Simulation summary

r2SCAN gives AgCd₂WO₆ in C2/m an electron mass parallel to the b-axis of 2.7 m0, an effective mass of electrons at an angle of 3° to the crystallographic c axis of 3.1 m0 and an electron eff. mass (3° off the (100) normal) of 14 m0.
r2SCAN+U predicts that Ba₃Mn₂RuO₉ in R3m has an electron effective mass in the ab plane of 15 m0 and an electron effective mass along [001] of 32 m0.
r2SCAN+rVV10 predicts that C₁₅H₂₂O₂ in P2₁ has an electron mass parallel to the b-axis of 2.7 m0.
r2SCAN+rVV10 predicts that C13H11NO3S in P-1 has an electron eff. mass (3° off the (100) normal) of 3.3 m0, an effective mass of electrons at an angle of 4° to [011] of 6.4 m0 and an effective mass of electrons at an angle of 3° to [01−1] of 31 m0.
r2SCAN+rVV10 gives Na₃PrI₆ in C2 an electron eff. mass (5° off the (100) normal) of 1.3 m0, an effective mass of electrons at an angle of 5° to the crystallographic c axis of 1.6 m0 and an electron mass parallel to the b-axis of 1.7 m0.
r2SCAN predicts that Ba3Ga3TaSi2O14 in P321 has an electron effective mass in the ab plane of 1.1 m0 and an electron effective mass along [001] of 0.41 m0.
r2SCAN gives Li3Ce2US6 in C2/m an electron mass parallel to the b-axis of 0.65 m0, an electron m* at 9° relative to the a axis of 0.66 m0 and a conduction-band effective mass at 9° from the normal to the (001) plane of 0.70 m0.
r2SCAN+rVV10 gives C17H16F2O2 in P-1 an effective mass of electrons at an angle of 24° to [1−10] of 4.5 m0, an effective mass of electrons at an angle of 28° to [110] of 17 m0 and an effective mass of electrons at an angle of 17° to the crystallographic c axis of 19 m0.
r2SCAN predicts that Sr2EuSbO6 in R-3 has an electron effective mass in the ab plane of 8.8 m0 and an electron effective mass along [001] of 4.8 m0.
r2SCAN+rVV10 predicts that BaCa₂SbAs in P4mm has an electron effective mass in the ab plane of 0.39 m0 and an electron effective mass along [001] of 1.7 m0.
r2SCAN predicts that BaRuZnH₆ in P312 has an electron effective mass in the ab plane of 1.5 m0 and an electron effective mass along [001] of 0.94 m0.
r2SCAN+rVV10 gives BiAlTe₃ in P2₁/m a conduction-band effective mass along a of 0.14 m0, an electron mass parallel to the b-axis of 0.23 m0 and an electron effective mass along [001] of 4.2 m0.
r2SCAN+rVV10 predicts that Rb₂HoYSe₄ in P2/m has an electron mass parallel to the b-axis of 0.48 m0, an electron m* at 4° relative to the a axis of 0.49 m0 and a conduction-band effective mass at 4° from the normal to the (001) plane of 0.70 m0.
r2SCAN+rVV10 predicts that Ag3Br5 in P-1 has an effective mass of electrons at an angle of 12° to the crystallographic c axis of 0.12 m0, an electron eff. mass (12° off the (100) normal) of 2.1 m0 and a conduction-band effective mass along the ac-plane normal of 18 m0.
r2SCAN+rVV10 predicts that Bi₃PSe₃ in P2₁/m has an electron mass parallel to the b-axis of 0.20 m0, an electron eff. mass (8° off the (100) normal) of 0.34 m0 and an effective mass of electrons at an angle of 8° to the crystallographic c axis of 0.69 m0.
r2SCAN+rVV10 gives CaAl₂Te₄ in Cccm a conduction-band effective mass along a of 0.28 m0, an electron effective mass along [001] of 0.34 m0 and an electron mass parallel to the b-axis of 0.35 m0.
r2SCAN+rVV10 predicts that FeGeOTe in Pbcm has an electron mass parallel to the b-axis of 1.4 m0 and an electron effective mass along [001] of 1.6 m0.
r2SCAN+rVV10 predicts that Li₃CeTe₃ in R-3 has an electron effective mass in the ab plane of 44 m0.
r2SCAN predicts that Na2PaTaN4 in P2/m has an electron mass parallel to the b-axis of 0.36 m0, an electron m* at 8° relative to the a axis of 1.1 m0 and a conduction-band effective mass at 8° from the normal to the (001) plane of 5.0 m0.
r2SCAN+rVV10 gives CsI₂ in I4/mmm an electron effective mass in the ab plane of 5.8 m0 and an electron effective mass along [001] of 0.40 m0.
r2SCAN+rVV10 gives C₁₈H₁₂F₄MnN₂O₆ in P-1 an effective mass of electrons at an angle of 12° to [01−1] of 2.3 m0, an effective mass of electrons at an angle of 23° to [1−10] of 5.1 m0 and an effective mass of electrons at an angle of 19° to [111] of 7.9 m0.
r2SCAN gives SrBiCuS₃ in Cmcm an electron effective mass along [001] of 0.15 m0, a conduction-band effective mass along a of 4.0 m0 and an electron mass parallel to the b-axis of 6.9 m0.
r2SCAN+rVV10 predicts that Ca₅MgSe₆ in C2/m has an effective mass of electrons at an angle of 2° to [10−1] of 0.40 m0 and an effective electron mass m*_e (⊥ to that direction) of 0.42 m0.
Measurements on SnS (Pnma) find an electron mass of 0.45 m_e (density-of-states, approximate). Measurements on SnS (orthorhombic, Pnma) find an electron mass of 0.45 m_e (density-of-states). r2SCAN+rVV10 gives SnS (tin(II) sulfide) in I4/m an electron effective mass in the ab plane of 0.63 m0 and an electron effective mass along [001] of 0.62 m0.
r2SCAN+rVV10 predicts that CsPaAs₂ in R-3m has an electron effective mass in the ab plane of 12 m0 and an electron effective mass along [001] of 6.4 m0.
r2SCAN+rVV10 gives K₃Pu₃GeS₈ in R-3m an electron effective mass in the ab plane of 10 m0.
r2SCAN predicts that Bi₂PdAuO₆ in P2₁/c has an electron m* at 6° relative to the a axis of 0.79 m0, an electron mass parallel to the b-axis of 0.80 m0 and a conduction-band effective mass at 6° from the normal to the (001) plane of 4.3 m0.
r2SCAN+U+rVV10 gives TlAgMnI4 in I-4 an electron effective mass in the ab plane of 1.1 m0 and an electron effective mass along [001] of 1.2 m0.
r2SCAN gives LiNpBe₂H₈ in P-3m1 an electron effective mass in the ab plane of 0.61 m0 and an electron effective mass along [001] of 3.1 m0.
r2SCAN gives CsKHgF₆ in P3m1 an electron effective mass in the ab plane of 8.2 m0.
r2SCAN predicts that CsYTe₃O₈ in R-3 has an electron effective mass in the ab plane of 3.1 m0 and an electron effective mass along [001] of 6.2 m0.
r2SCAN+U gives Co2O(PO4) in C2/c an effective mass of electrons at an angle of 8° to the crystallographic c axis of 2.7 m0, an electron mass parallel to the b-axis of 12 m0 and an electron eff. mass (8° off the (100) normal) of 17 m0.